{"formula": "KYIn2I5Cl", "sg": "P1", "xc": "r2SCAN", "minimum optical phonon frequency ω_min at the Γ point (imaginary modes negative) [cm⁻¹]": 27.17}
{"formula": "Cs3VO4", "sg": "I-42m", "xc": "r2SCAN", "minimum optical phonon frequency ω_min at the Γ point (imaginary modes negative) [cm⁻¹]": -33.59, "average high-frequency dielectric constant": 2.824, "long-wavelength index of refraction (isotropic average)": 1.680, "extraordinary minus ordinary refractive index": 0.001}
{"formula": "In5AlAs6", "sg": "P-4m2", "xc": "PET-OMat-S (machine-learned potential)", "minimum optical phonon frequency ω_min at the Γ point (imaginary modes negative) [cm⁻¹]": 39.38, "lattice thermal conductivity at 300 K, averaged over x, y and z [W m⁻¹ K⁻¹]": 13.55, "lattice thermal conductivity κ_⊥ (normal to c) at 300 K [W m⁻¹ K⁻¹]": 14.79, "c-axis lattice thermal conductivity at 300 K [W m⁻¹ K⁻¹]": 11.09, "orientation-averaged phonon thermal conductivity at 300 K for isotopically pure material [W m⁻¹ K⁻¹]": 13.57}
{"formula": "Pt2Cu2AsPS4", "sg": "Cm", "case": "pressure: 12 GPa", "xc": "PBEsol", "minimum optical phonon frequency ω_min at the Γ point (imaginary modes negative) [cm⁻¹]": 81.25}
{"formula": "Zr3In", "sg": "Pm-3n", "xc": "PET-OMAD-S (machine-learned potential)", "minimum optical phonon frequency ω_min at the Γ point (imaginary modes negative) [cm⁻¹]": 81.13}
{"formula": "LaNaOSe", "sg": "P4/nmm", "case": "on the lattice of LaAgOSe", "xc": "r²SCAN+D3(BJ)", "minimum optical phonon frequency ω_min at the Γ point (imaginary modes negative) [cm⁻¹]": 77.79, "average high-frequency dielectric constant": 4.972, "long-wavelength index of refraction (isotropic average)": 2.230, "extraordinary minus ordinary refractive index": -0.108}
{"formula": "fluorite-type PtSn2", "sg": "Fm-3m", "case": "+2% biaxial strain in the (111) plane", "xc": "r2SCAN", "minimum optical phonon frequency ω_min at the Γ point (imaginary modes negative) [cm⁻¹]": 114.9}
{"formula": "MgScInS4", "sg": "Imma", "xc": "r2SCAN", "minimum optical phonon frequency ω_min at the Γ point (imaginary modes negative) [cm⁻¹]": 82.93, "lattice thermal conductivity at 300 K, averaged over x, y and z [W m⁻¹ K⁻¹]": 8.848, "orientation-averaged phonon thermal conductivity at 300 K for isotopically pure material [W m⁻¹ K⁻¹]": 8.879}
{"formula": "FeRhSi2", "sg": "P4/mmm", "xc": "HSE06", "minimum optical phonon frequency ω_min at the Γ point (imaginary modes negative) [cm⁻¹]": 93.77}
{"formula": "SnP3", "sg": "Pmm2", "xc": "r2SCAN", "minimum optical phonon frequency ω_min at the Γ point (imaginary modes negative) [cm⁻¹]": -261.1}
{"formula": "Zn2CdTe3", "sg": "Cmc21", "xc": "Stillinger-Weber (force field)", "minimum optical phonon frequency ω_min at the Γ point (imaginary modes negative) [cm⁻¹]": 56.87}
{"formula": "Sc2HfCu", "sg": "P4/mmm", "case": "-1% uniaxial strain along [001]", "xc": "MACE-MPA-0 (machine-learned potential)", "minimum optical phonon frequency ω_min at the Γ point (imaginary modes negative) [cm⁻¹]": 98.43}
{"formula": "ordered In0.2Ga0.8As", "sg": "R3m", "xc": "PBEsol", "minimum optical phonon frequency ω_min at the Γ point (imaginary modes negative) [cm⁻¹]": 36.69}
{"formula": "Hg2GeTe4", "sg": "I-4", "xc": "HSE06", "minimum optical phonon frequency ω_min at the Γ point (imaginary modes negative) [cm⁻¹]": 34.83}
{"formula": "Cs2NaInF6", "sg": "Fm-3m", "xc": "HSE06", "minimum optical phonon frequency ω_min at the Γ point (imaginary modes negative) [cm⁻¹]": 70.45}
{"formula": "MgSc3Co2", "sg": "P4/mmm", "xc": "PBEsol", "minimum optical phonon frequency ω_min at the Γ point (imaginary modes negative) [cm⁻¹]": 93.50}
{"formula": "Co5Al4Sn", "sg": "P4/mmm", "xc": "PBEsol", "minimum optical phonon frequency ω_min at the Γ point (imaginary modes negative) [cm⁻¹]": 78.88}
{"formula": "CaCdSn3O8", "sg": "Cm", "case": "at the lattice parameters of SrCaSn3O8", "xc": "r2SCAN", "minimum optical phonon frequency ω_min at the Γ point (imaginary modes negative) [cm⁻¹]": 97.32, "average high-frequency dielectric constant": 3.751, "long-wavelength index of refraction (isotropic average)": 1.937}
{"formula": "SrSiTeO6", "sg": "P-6c2", "xc": "r²SCAN+D3(BJ)-ATM", "minimum optical phonon frequency ω_min at the Γ point (imaginary modes negative) [cm⁻¹]": 66.07, "average high-frequency dielectric constant": 3.139, "long-wavelength index of refraction (isotropic average)": 1.772, "extraordinary minus ordinary refractive index": -0.134}
{"formula": "MoTiSiGe3", "sg": "C2", "xc": "PBEsol", "minimum optical phonon frequency ω_min at the Γ point (imaginary modes negative) [cm⁻¹]": 115.4, "λ_e-ph": 0.532, "electron MFP at 300 K [nm]": 4.249}
{"formula": "ScAgGa", "sg": "P-6m2", "case": "uniaxial strain ε = -0.75% along [1-100]", "xc": "PET-MAD-S 1.6 (machine-learned potential)", "minimum optical phonon frequency ω_min at the Γ point (imaginary modes negative) [cm⁻¹]": 73.85}
{"formula": "SnSe", "sg": "R-3m", "case": "at the lattice parameters of GeSe", "xc": "BEEF-vdW", "remark": "doubtful: it relaxed to a cell whose proportions differ from the given one's by over 8%", "minimum optical phonon frequency ω_min at the Γ point (imaginary modes negative) [cm⁻¹]": 43.58}
{"formula": "TiVWN3", "sg": "P-6", "xc": "PBEsol", "minimum optical phonon frequency ω_min at the Γ point (imaginary modes negative) [cm⁻¹]": 273.9}
{"formula": "TlZnInCl6", "sg": "P312", "xc": "HSE06", "minimum optical phonon frequency ω_min at the Γ point (imaginary modes negative) [cm⁻¹]": 34.92}